Simulation summary

[PBEsol] H2MnO2, atomically thin sheet, +1% in-plane biaxial strain: lowest optical phonon at the zone centre (negative if imaginary) = 202.1 cm⁻¹